First-principles data

compound  symmetry  system  method  remark  result
ZrSiO4  I41/amd  Al on Si's site next to P on Si's site, charge +1, spin 1/2, about Cs symmetry, nucleus: Al with 4 O at 1.71 to 1.81 Å, part of the defect, 1.81 Å from the atom with the most spin  DD-PBE0 on HSE06 geometries  -  integrated spin magnetization in the atom's Voronoi volume -0.005 electrons
amorphous SiO_x (x = 1.75) in a supercell of composition Si40O70  -  reaction Si-O + HCl → Si-Cl + H-O of one molecule with one Si-O bond, single typical site: bond length 1.62 Å, Si under attack with 4 O neighbors, departing O with 2 Si neighbors and a bond angle of 127°  rev-vdW-DF2 on r²SCAN+rVV10 geometries  the same calculation in r2SCAN+rVV10 missed its lab check on reaction energies; the glass is a bond-switching model  net reaction energy E_rxn (reference: molecule in vacuum and empty glass matrix, negative values favorable) 1.18 eV
In on Al's site near the interface of amorphous Al2O3 on amorphous InGaZnO4  -  2.0 Å into the amorphous Al2O3 from interface 2, at a site bonded to 4 O  r2SCAN  one site in one model; shallow levels aren't counted  lowest-formation-energy charge state across the whole amorphous InGaZnO4 band gap 0.00 e
Ga substituting for Hf near the a-HfO2/a-InGaZnO4 interface  -  a-HfO2 side, 5.9 Å from interface 2, site with 7 O nearest neighbors  HSE06  one site in one model  total spin magnetic moment (q = +1) 0.00 μB; closest-neighbor bond length of the Ga atom, to O, charge state +1 1.857 angstrom; q_IAO(Ga), charge state +1 1.04 e
C2H6 adsorbed on Ge(100)-(2×1), with one OH and one H on each dimer, and every OH on the same side of the row  -  coverage 0.78 per nm², intact  r²SCAN+rVV10  -  adsorbate charge state from Bader charge analysis (net charge, electron gain negative) -0.01 e; adsorbate-induced shift of the vacuum level -0.05 eV
diffusion of N_i along the (131) twin interface in TiSi2 (Strukturbericht C54)  -  axes ordered a < b < c  RPBE  not checked against measurements  point-defect segregation energy from bulk TiSi2 (negative if exothermic) -0.97 eV
cubic gallium monoarsenide  -  O–H defect pair (O_As–H_i), charge +1, spin 1/2, about Cs symmetry, nucleus: Ga with 4 As at 2.45 to 2.46 Å, 3.95 Å from the atom with the most spin  HSE06  this charge is never the stable one; the isotropic part lacks core polarization  A_iso(⁶⁹Ga) 88.6 MHz; anisotropic part (A∥ − a_iso)/2 of the ⁶⁹Ga hyperfine interaction 5.59 MHz
monoclinic Hf0.5Zr0.5O2 (P21/c) alloyed with Sn at 6.25% of the metal sites  -  Hf15Zr15Sn2O64 SQS supercell, one configuration, matched to the polar phase's (001) plane at 0% biaxial strain, own lowest-energy orientation  PBEsol  not checked against measurements  ΔE vs. polar Pca21 film -44.5 meV per formula unit
Ir(hfac)(CO)2 adsorbed on Ir(211) precovered with 5.5 O per nm²  -  1.82 nm² cell, hfac: hexafluoroacetylacetonate  rev-vdW-DF2  this method missed its lab check on clean surfaces; the layer rearranges into a higher form than its reference, and a lower one may exist; the search may have missed a lower arrangement of the layer  Ead (negative = bound) -1.71 eV
alpha-cristobalite SiO2 (101) surface, single silanol coverage 4.9 /nm²  -  reaction O-H* + Cr(acac)3 → O-Cr(acac)2* + Hacac (first ligand exchange), 1.63 nm² surface cell  RPBE//r²SCAN+rVV10  not checked against measurements  desorption energy of the gaseous product -0.01 eV
H3PO4-induced splitting of Si(OSiH3)(OH)2-OSiH3 (SiO2 model cluster) at its Si–O bond with H3O⁺ as co-reactant under aqueous conditions  -  3 extra explicit H2O, [preassociated etchant] = 1 M, associative mechanism  ωB97M-V/SMD//B3LYP-D4  this method missed its lab check  Gibbs energy of activation at 25 °C taken as the largest increase from the reactants or any preceding minimum 73.2 kJ mol⁻¹; base-10 logarithm of the per-bond Eyring rate in s⁻¹ at 25 °C and a pre-associated etchant concentration of 1 mol L⁻¹ 0.0
amorphous InGaZnO4  -  Zn atom (bonded to 4 O; 3.91 Å from the defect) at an O vacancy with one H 3.5 Å away (charge -1; as H on metal; the missing O was bonded to 3 In and 1 Ga; the metals nearest to the vacant site are In at 1.6 Å, In at 1.8 Å, In at 2.2 Å, Zn at 3.5 Å and Ga at 3.6 Å)  LAK on r²SCAN geometries  such values missed their lab check; a learned potential made the glass; metals trap two of the electrons, and in HSE06 such forms are almost never as stable as charge +1  nuclear quadrupole coupling constant C_Q of ⁶⁷Zn 35.3 MHz
N dangling bond with three Ga back bonds close to the interface of HfO2 on (0001) GaN  -  1.3 Å into the GaN from interface 2, the N face, (000-1), of GaN against HfO2  HISS  one site in one model; the same calculation in HSE06 failed its lab check on Si and SiC  Fermi level position above the GaN VBM where the stable charge state changes between 0 and -1 1.63 eV
a-MgAl2O4  -  one H2O molecule, bottleneck geometry for a single cell: centre to nearest atom of the empty glass 1.65 Å, shortest guest–glass separation H···O 1.27 Å  transition-state theory on r²SCAN+rVV10  not checked against measurements; a learned potential made the glass; bonds of the glass change; for the intact gas, which may also react with the glass; the gas reacts beyond the saddle; uncertain by an order of magnitude or more; a real film may be far more permeable  log10 of that cell's dilute-gas permeability in mol/(m s Pa) at 25 °C -50.3; log10 of that cell's dilute-gas permeability in mol/(m s Pa) at 200 °C -37.9; log10 of that cell's dilute-gas permeability in mol/(m s Pa) at 400 °C -31.6
gaseous SbMe2(NEtMe)  -  name: (ethylmethylamido)dimethylantimony  G0W0@ωB97X-D3(BJ)//ωB97X-D3(BJ)  -  EB of occupied level 1 (numbered from the HOMO, degenerate levels grouped) 8.1 eV
adsorbed HCOOH → adsorbed HCOO + adsorbed H on Ru(0001) bearing 1.3 adsorbed chd per nm²  -  1.59 nm² cell, chd: 1,3-cyclohexadiene  optB88-vdW//rev-vdW-DF2  the same calculation in rev-vdW-DF2 missed its lab check on clean surfaces' barriers; the search may have missed a lower arrangement of the layer  energy barrier for the surface reaction from the adsorbed initial state 0.18 eV; Ea of the reverse step, with the products adsorbed apart as the reference 1.32 eV
m-zirconium(IV) oxide  -  C–Mg defect pair (C_O–Mg_Zr), charge +1, spin 1/2, on the O site with 3 Zr at a mean 2.09 Å, about C1 symmetry, nucleus: O with 1 C at 1.36 Å and 2 Zr at 2.11 to 2.43 Å, 1.36 Å from the atom with the most spin  r²SCAN on HSE06 geometries  this charge is never the stable one; in a test radical the isotropic part was over 25% off the all-electron value  ¹⁷O isotropic hyperfine coupling constant -33.5 MHz; A_dip(¹⁷O) (A∥ = A_iso + 2A_dip) -17.4 MHz
monoclinic hafnium(IV) oxide  -  C–Ti defect pair (C_O–Ti_Hf), charge +1, spin 1/2, on the O site with 3 Hf at a mean 2.08 Å, about C1 symmetry, nucleus: O with 3 Hf at 2.03 to 2.13 Å, 2.82 Å from the atom with the most spin  r²SCAN on HSE06 geometries  this charge is never the stable one; in a test radical the isotropic part was over 25% off the all-electron value  ¹⁷O isotropic hyperfine coupling constant -19.4 MHz; A_dip(¹⁷O) (A∥ = A_iso + 2A_dip) -4.99 MHz
interstitial hydrogen in amorphous indium hafnium zinc oxide (In:Hf:Zn = 3:1:2)  -  EF − E_CBM = 0, Δμ = 0 with respect to ½H2  HISS  a learned potential made the glass; not checked against measurements  standard deviation over samples of the lowest formation energy among all sites, charge +1 0.19 eV; standard deviation of the per-sample minimum formation energy over sites for q = -1 (non-hydride configurations excluded at q = -1) 0.24 eV
sapphire (aluminum(III) oxide)  -  Ta interstitial defect (Ta_i), charge +2, spin 1/2, about Ci symmetry, nucleus: Al with 6 O at 1.80 to 2.01 Å, 2.9 Å from the atom with the most spin, mean of 2 alike  PBEsol on HSE06 geometries  this charge is never the stable one; the isotropic part lacks core polarization  ²⁷Al Fermi contact coupling A_iso 13.5 MHz; b(²⁷Al) = (A∥ − A_iso)/2 0.65 MHz
hydroxylated hexagonal La2O3(0001), with 10.0 OH per nm²  -  gain peak (mostly the O-H stretch of weakly hydrogen-bonded OH bonded to three La; the 2nd highest in wavenumber of 3 such) in the infrared difference spectrum (after less before, reacting groups only, field normal to the surface, 20 cm-1 line width) of the step O-H* + HfCl4 → O-HfCl3* + HCl, 1.2 nm² cell  r²SCAN+rVV10  such values missed their lab check in r2SCAN+rVV10; one of several forms of this termination; the product may have lower forms  harmonic normal-mode frequency 3758 cm^-1
α-phase AlF3(11-20)  -  ligand transfer F* + AlCl(CH3)2 → CH3* + AlFCl(CH3), which hands CH3 to a top Al atom (originally bonded to 5 F), 1.39 nm² surface cell  transition-state theory on ωB97M-V//r²SCAN+rVV10  r2SCAN+rVV10 missed its lab check on barriers; a higher saddle may lie on the way; a lower path may exist; the products lie above the transition state  log10 of the rate constant (s⁻¹) from the adsorbed state at 150 °C 8.5; log10 of the rate constant (s⁻¹) from the adsorbed state at 250 °C 9.4; log10 of the rate constant (s⁻¹) from the adsorbed state at 350 °C 10.0
wurtzite AlN  P63mc  Ir on Al's site, charge +1, spin 1/2, about C1 symmetry, nucleus: Al with 4 N at 1.87 to 1.88 Å, 3.25 Å from the atom with the most spin  PBEsol on HSE06 geometries  the sign means little, as η is near 1  ²⁷Al CQ 2.26 MHz
second transition state in the aqueous cleavage of the Al-N bond of Al(OH)2(H2O)-NHAl(OH)2(H2O) (a cluster model of AlN) by H2O2 (keeping its O-O bond)  -  3 further explicit waters, etchant at 1 mol/L, a path on which the metal first binds the new group; at this point: Al-N breaks and H transfer  B3LYP-D4/C-PCM  -  Al(central)–N(leaving) bond length 3.042 angstrom; modulus of the imaginary frequency ωi 99 cm^-1
gas-phase dissociative ionization e⁻ + PdCl2(tmeda) → PdCl2 + tmeda⁺ + 2 e⁻  -  tmeda: tetramethylethylenediamine  B2GP-PLYP-D3(BJ)//ωB97X-D3(BJ)  not checked against measurements  thermodynamic threshold (T = 0 K) 10.55 eV
cubic yttrium sesquioxide  Ia-3  Sc replacing Y (Sc_Y), at the Y site with 6 O neighbors (average distance 2.28 Å), spin moment 0 μB in the 0 charge state and 1 μB in the -1 charge state  HSE06  the host also self-traps holes; such values missed their lab check  luminescence band width at 0 K for capture of a hole by the defect with charge -1 0.56 eV
SiO2/GaN(1-100) stack  -  Ga atom (bonded to 3 N at 1.99 to 2.02 Å; 0.0 Å from the defect's centre; 0.6 Å into the GaN from the interface) at a Ga dangling bond (backed by three N) (charge 0; spin moment 1 μB; 0.6 Å into the GaN from the interface) in a stack  HSE06  one small model of the interface  ground-state intrinsic atomic orbital (IAO) charge on the gallium atom 0.60 e
intermediate for Si-O bond breaking in SiH2(GeH3)-OH, a molecular cluster model of SiGe, under acid hydrolysis by H3O⁺ in water  -  3 further explicit waters, etchant at 1 mol/L, associative path; at this point: adduct  ωB97M-V/SMD//B3LYP-D4  -  Si–O(leaving group) Wiberg bond index 0.52; IAO atomic charge at the Si centre 0.84 e; IAO partial charge of the leaving oxygen atom -0.73 e
diamond cubic elemental silicon  Fd-3m  Se–Sn defect pair (Se_Si–Sn_Si), spin magnetic moments of 0 and 1 μB in charge states +2 and +1, respectively  HSE06  such barriers missed their lab check, and real ones can be far lower  non-radiative electron-capture barrier by Marcus theory, starting from charge state +2 1.86 eV; classical hole capture barrier at charge +1 from the configuration coordinate diagram 2.02 eV; nonradiative hole capture barrier in the Marcus approximation, charge state +1 before capture 2.39 eV
interstitial O near the HfO2/Ge(001) interface  -  0.5 Å into the Ge from interface 1, the upper (001) face of Ge against HfO2, bonded to 2 Ge at charge +2, bonded to 1 Ge + 1 Hf at charge -2  TASK  one site in one model; includes a wider rearrangement of the stack; not converged with the cell's size; the same calculation in HSE06 missed its lab check  effective U for charge state +1 -0.55 eV
gaseous Zr(MeCp)2  -  name: bis(methylcyclopentadienyl)zirconium  binary-encounter-Bethe (BEB) theory on G0W0 levels//ωB97X-D3(BJ)  not checked against measurements  electron-impact TICS at 8 eV 1.83 Å²; electron-impact TICS at 10 eV 3.96 Å²; electron-impact TICS at 12 eV 6.22 Å²; electron-impact TICS at 15 eV 10.7 Å²; electron-impact TICS at 20 eV 18.6 Å²; electron-impact TICS at 30 eV 29.2 Å²
adsorbate-free Pt(111) surface  -  ordered monolayer of the phosphonic acid C10H6F17O3P (R-PO(OH)2 → RPO3H* + ½ H2, R = 1H,1H,2H,2H-perfluorodecyl)  rev-vdW-DF2  not checked against measurements; a small difference, which magnifies errors  differential reaction energy per molecule from 2.50 to 3.00 molecules/nm² (negative = favorable) -1.8 eV; differential reaction energy per molecule from 3.00 to 3.75 molecules/nm² (negative = favorable) -1.1 eV